Calculated properties

## amorphous oxide with a metal composition of In:Ga:Zn = 1:3:6, O atom (bonded to 1 Ga and 2 Zn; 2.99 Å from the defect) at an O vacancy (charge +2; the missing O was bonded to 1 In and 2 Zn; nearest metals In at 2.3 Å, Zn at 2.6 Å, Zn at 2.9 Å, Zn at 2.9 Å and Zn at 3.1 Å)
r2SCAN meta-GGA results
remark: not checked against measurements; a learned potential made the glass; without the cell's charged background, about 0.2 eV higher per unit of positive charge; with the core hole its sign may differ
O 1s XPS binding energy shift (initial-state approximation) referenced to the mean of all O sites in the defect-free film: -0.27 eV
O 1s binding energy shift in the initial-state approximation, relative to the same atom without the defect: 0.09 eV